Calculated properties

With DFT-r2SCAN, we obtain for orthorhombic Li₂GeO₃ (Cmc2₁, No. 36) (at 600 K) a frequency below which heat is carried (50%) of 75 cm-1 and a frequency below which heat is carried (90%) of 275 cm-1.

With DFT-r2SCAN, we obtain for rhombohedral Zr₃N₄ (R3̄m, No. 166) (at 300 K) a frequency below which heat is carried (50%) of 104 cm-1 and a frequency below which heat is carried (90%) of 366 cm-1.

Calculations on orthorhombic Sr₂OI₂ (Ibam, No. 72) (at 300 K) with r²SCAN+rVV10 yield a frequency below which heat is carried (50%) of 42 cm-1 and a frequency below which heat is carried (90%) of 178 cm-1.

Calculations on CoNb2O6 (Pbcn) (at 300 K) with r²SCAN+U yield a frequency below which heat is carried (50%) of 68 cm-1 and a frequency below which heat is carried (90%) of 191 cm-1.

Calculations on triclinic ZnV₃O₇ (P1̄, No. 2) (at 300 K) with r²SCAN+U yield a frequency below which heat is carried (50%) of 52 cm-1 and a frequency below which heat is carried (90%) of 220 cm-1.

Calculations on 2H-CuInO2 (P63/mmc) (at 300 K) with DFT-r2SCAN yield a frequency below which heat is carried (50%) of 56 cm-1 and a frequency below which heat is carried (90%) of 145 cm-1.

Calculations on La2CuRhO6 (R-3) (at 300 K) with DFT-r2SCAN yield a frequency below which heat is carried (50%) of 53 cm-1 and a frequency below which heat is carried (90%) of 247 cm-1.

Calculations on monoclinic Mg₃ZnO₄ (Cm, No. 8) (at 600 K) with DFT-r2SCAN yield a frequency below which heat is carried (50%) of 104 cm-1 and a frequency below which heat is carried (90%) of 295 cm-1.

Calculations on orthorhombic BaLu₂Te₄ (Pnma, No. 62) (at 300 K) with r²SCAN+rVV10 yield a frequency below which heat is carried (50%) of 32 cm-1 and a frequency below which heat is carried (90%) of 79 cm-1.

With r²SCAN+rVV10, we obtain for Cs3Y2Br9 (R-3c) (at 300 K) a frequency below which heat is carried (50%) of 24 cm-1 and a frequency below which heat is carried (90%) of 202 cm-1.

With r²SCAN+rVV10, we obtain for tetragonal Sr₅Bi₂O₂ (P4/mmm, No. 123) (at 300 K) a frequency below which heat is carried (50%) of 48 cm-1 and a frequency below which heat is carried (90%) of 139 cm-1.

With DFT-r2SCAN, we obtain for cubic HfFeRuSn (F4̄3m, No. 216) (at 300 K) a frequency below which heat is carried (50%) of 90 cm-1 and a frequency below which heat is carried (90%) of 166 cm-1.

With r²SCAN+U, we obtain for trigonal LiInMo₃O₈ (P3m1, No. 156) (at 600 K) a frequency below which heat is carried (50%) of 85 cm-1 and a frequency below which heat is carried (90%) of 183 cm-1.

With DFT-r2SCAN, we obtain for Zn2Si2AsP3 (C2) (at 600 K) a frequency below which heat is carried (50%) of 48 cm-1 and a frequency below which heat is carried (90%) of 100 cm-1.

With r²SCAN+rVV10, we obtain for VSbSe3 (Pnma) (at 300 K) a frequency below which heat is carried (50%) of 36 cm-1 and a frequency below which heat is carried (90%) of 102 cm-1.

Calculations on rhombohedral MgIn₂HfO₆ (R3, No. 146) (at 600 K) with DFT-r2SCAN yield a frequency below which heat is carried (50%) of 56 cm-1 and a frequency below which heat is carried (90%) of 129 cm-1.

Calculations on paraelectric SbSI (at 300 K) with r²SCAN+rVV10 yield a frequency below which heat is carried (50%) of 38 cm-1 and a frequency below which heat is carried (90%) of 96 cm-1.

With DFT-r2SCAN, we obtain for Zn3WN4 (I-42m) (at 600 K) a frequency below which heat is carried (50%) of 69 cm-1 and a frequency below which heat is carried (90%) of 150 cm-1.

Calculations on Cu2Al2Te3S (C2) (at 300 K) with r²SCAN+rVV10 yield a frequency below which heat is carried (50%) of 34 cm-1 and a frequency below which heat is carried (90%) of 64 cm-1.

Calculations on Ca2SnS4 (Pnma) (at 300 K) with r²SCAN+rVV10 yield a frequency below which heat is carried (50%) of 39 cm-1 and a frequency below which heat is carried (90%) of 109 cm-1.

Calculations on rhombohedral InRhF₆ (R3̄, No. 148) (at 600 K) with DFT-r2SCAN yield a frequency below which heat is carried (50%) of 57 cm-1 and a frequency below which heat is carried (90%) of 137 cm-1.

With DFT-r2SCAN, we obtain for rhombohedral ZnAlAsS (R3m, No. 160) (at 600 K) a frequency below which heat is carried (50%) of 53 cm-1 and a frequency below which heat is carried (90%) of 114 cm-1.

With DFT-r2SCAN, we obtain for monoclinic B₈O (Pm, No. 6) (at 300 K) a frequency below which heat is carried (50%) of 164 cm-1 and a frequency below which heat is carried (90%) of 289 cm-1.

Calculations on monoclinic Na₂TeO₃ (P2₁/c, No. 14) (at 300 K) with DFT-r2SCAN yield a frequency below which heat is carried (50%) of 47 cm-1 and a frequency below which heat is carried (90%) of 103 cm-1.